Calculated properties

* Zr2Ir3PtSi4 (P-4m2): r2SCAN electrons per atom (filled shells, Zr 4d) 3.0, band centre from the Fermi level (filled shells, Zr 4d) -2.53 eV, electrons per atom (filled shells, Ir 5d) 8.1, band centre from the Fermi level (filled shells, Ir 5d) -3.87 eV, electrons per atom (filled shells, Pt 5d) 8.9, band centre from the Fermi level (filled shells, Pt 5d) -5.02 eV
* W3TiB4 (Pmm2): r2SCAN permittivity at 633 nm (ε1) 0.12, permittivity at 633 nm (ε2) 18
* Ru2K4OBr10 (I4/mmm): r2SCAN+rVV10 calculated band gap 0.75 eV
* Sc2ZrZn (P4/mmm): r2SCAN largest spin moment within a sphere 0.29 μB
* rock-salt NiH: r2SCAN colour CIELAB (L*) 77, colour CIELAB (a*) 2, colour CIELAB (b*) 4, colour CIELAB (C*) 5
* Zr3AsTe3 (P21/m): r2SCAN+rVV10 shear modulus 40.0 GPa, Young's modulus 98.6 GPa, Poisson ratio 0.23, density 6.69 g/cm³, hydrostatic bulk modulus 61.2 GPa, universal anisotropy index 0.68
* Sr3Ag4Au2 (C2/m): r2SCAN interband ε2 (0.5 eV) 52, interband ε2 (0.75 eV) 16, interband ε2 (1 eV) 7.9, interband ε2 (1.25 eV) 10, interband ε2 (1.5 eV) 16, interband ε2 (2 eV) 12
* TaInO4 (Pbcn): r2SCAN nearest neighbours (Ta–O) 1.91 Å, nearest neighbours (In–O) 2.11 Å
* ZnIn2SeS3 (P1): r2SCAN+rVV10 electrons per atom (filled shells, Zn 3d) 10, band centre from the valence band top (filled shells, Zn 3d) -6.15 eV, electrons per atom (filled shells, In 5s) 1.0, band centre from the valence band top (filled shells, In 5s) -6.16 eV, electrons per atom (filled shells, In 5p) 1.6, electrons per atom (filled shells, Se 4p) 4.6
* ZnCoSc2 (P4/mmm): r2SCAN absorption of a small sphere in water (400 to 700 nm) 16 μm²/μm³, absorption of a small sphere in water (700 to 1350 nm) 9.3 μm²/μm³
* Ga4As3N (P-43m): r2SCAN sunlight absorbed by an opaque piece 70 %, daylight through a 10 nm film 64 %, mean interband ε2 from 800 to 2500 nm 2.9
* Ru3NiP4 (Pm): r2SCAN permittivity at 633 nm (ε1) 10, permittivity at 633 nm (ε2) 19